Calculated properties

PBE hop and exchange barriers with kinetic Monte Carlo predicts that Rh-on-Rh(100) growth (substrate temperature 670 K, deposition rate 1.2 ML/s) has an atoms embedded in the seed layer by exchange of 0.0 %.